Calculated properties

crystalline Hf3TiC4/a-Al2O3 stack, with 7 O/nm² at the interface / r2SCAN meta-GGA (remark: a learned potential made the glass) / separated-electrode WF 4.736 eV
crystalline Mo3Ti/a-ZrO2 stack / r2SCAN meta-GGA (remark: a learned potential made the glass) / separated-electrode WF 4.513 eV / unrelaxed interfacial separation energy per unit area 2.962 J m-2
largely disordered HfPt/a-HfSiO4 stack, with 4.5 O/nm² at the interface / r2SCAN meta-GGA (remark: a learned potential made the glass) / separated-electrode WF 4.317 eV
largely disordered Lu/a-HfO2 stack, with 2 O/nm² at the interface / r2SCAN meta-GGA (remark: a learned potential made the glass) / separated-electrode WF 3.219 eV / unrelaxed interfacial separation energy per unit area 4.511 J m-2
crystalline TiZrC2/a-ZrO2 stack, with 2 O/nm² at the interface / r2SCAN meta-GGA (remark: a learned potential made the glass) / separated-electrode WF 4.597 eV / unrelaxed interfacial separation energy per unit area 4.537 J m-2
crystalline TaC on amorphous ZrO2 with 2 O/nm² between them / r2SCAN meta-GGA (remark: a learned potential made the glass) / separated-electrode WF 5.542 eV / unrelaxed interfacial separation energy per unit area 3.925 J m-2
crystalline Nb3TaN4/a-HfO2 stack, with 2 O/nm² at the interface / r2SCAN meta-GGA (remark: a learned potential made the glass) / separated-electrode WF 5.104 eV / unrelaxed interfacial separation energy per unit area 4.070 J m-2
crystalline Hf3MoN4/a-Al2O3 stack, with 4.5 O/nm² at the interface / r2SCAN meta-GGA (remark: a learned potential made the glass) / separated-electrode WF 5.467 eV
crystalline Hf/a-HfSiO4 stack, with 2 O/nm² at the interface / r2SCAN meta-GGA (remark: a learned potential made the glass) / separated-electrode WF 4.022 eV / unrelaxed interfacial separation energy per unit area 2.727 J m-2
crystalline V3AlN4 on amorphous HfO2 with 4.5 O/nm² between them / r2SCAN meta-GGA (remark: a learned potential made the glass) / separated-electrode WF 6.038 eV
CaSc/a-HfO2 stack / r2SCAN meta-GGA (remark: a learned potential made the glass) / separated-electrode WF 2.906 eV / unrelaxed interfacial separation energy per unit area 3.651 J m-2
crystalline IrMo on amorphous HfO2 with 4.5 O/nm² between them / r2SCAN meta-GGA (remark: a learned potential made the glass) / separated-electrode WF 5.537 eV / unrelaxed interfacial separation energy per unit area 2.375 J m-2